BaCa2Au2 (Cmc21), neutral Ca vacancy (4-fold site), 30-atom cell, from the pure elements | WC (remark: doubtful: it includes the strain energy of another functional's geometry) | E_f: 1.88 eV
MnFeNi14 (P4/mmm), neutral Mn_Ni (site 2 of 5), 32-atom cell, μi = μi(pure element) | r2SCAN | E_f: -0.87 eV
Hf2Pt9Pd (P4/mmm), neutral Pd_Hf, 24-atom cell, μi = μi(pure element) | PET-OMat-S (machine-learned potential) | E_f: 4.41 eV
YPd6Al (P4/mmm), neutral H interstitial, 32-atom cell, from the pure elements | PET-OMat-S (machine-learned potential) | E_f: -0.40 eV
Pb7S2Se3Te2 (P-1), neutral Li_i, 28-atom cell, μi = μi(pure element) | PBEsol | E_f: -0.49 eV
Ba6PdAu2Ag (R3), neutral V_Au (next to 6 Ba and 1 Pd), 30-atom cell, μi = μi(pure element) | HSE06 (remark: doubtful: it includes the strain energy of another functional's geometry) | E_f: 1.27 eV
Zr3PtN (Cmcm), neutral V_N, 30-atom cell, μi = μi(pure element) | r2SCAN | E_f: 4.34 eV
TiMoSiC3 (P3m1), neutral C_Mo (site 1 of 2), 48-atom cell, μi = μi(pure element) | PET-OMat-S (machine-learned potential) | E_f: 1.89 eV
Co2PdNi (P-6m2), neutral V_Ni, 36-atom cell, μi = μi(pure element) | PBEsol | E_f: 2.07 eV
LaLuCu2O2Se2 (P4mm), neutral Cu-on-Lu antisite, 32-atom cell, from the pure elements | r2SCAN | E_f: 7.28 eV
SrPt4ZnSb (P-1), neutral Pt vacancy (site 3 of 4), 42-atom cell, from the pure elements | HSE06 (remark: doubtful: it includes the strain energy of another functional's geometry) | E_f: 2.42 eV
SrPdAuGa2 (Cmme), neutral V_Pd, 30-atom cell, μi = μi(pure element) | MACE-MPA-0 (machine-learned potential) | E_f: 1.46 eV